{"compound": "dehydroxylated α-quartz SiO2(0001) with siloxane bridges", "system": "etch step (*O)2SiF2 + HF(g) + HF(g) → (*O)SiF3 + *OH + HF(g) (HF breaking the Si-O back bond, with a second HF as the proton's relay; once the site has reacted with 2 HF), 1.44 nm² cell", "method": "r²SCAN+rVV10", "Si-F distance at the transition state (a bond that the reaction forms) [Å]": 1.85, "F-H distance at the transition state (a bond that the reaction forms) [Å]": 1.12, "O-H distance at the transition state (a bond that the reaction forms) [Å]": 1.19, "F-H distance at the transition state (a bond that the reaction breaks, shorter of two) [Å]": 1.16, "F-H distance at the transition state (a bond that the reaction breaks, longer of two) [Å]": 1.17, "Si-O distance at the transition state (a bond that the reaction breaks) [Å]": 1.74}